First-principles data

Crystal; Symmetry; Method; Remark; Energy of mixing ΔE_mix (reference states: NbPtPd4 and NbPtAg4, both in space group Cmmm) [meV/atom]
Nb2Pt2Ag5Pd3; Cm; LDA (VWN); doubtful: it includes the strain energy of another functional's geometry; -30.05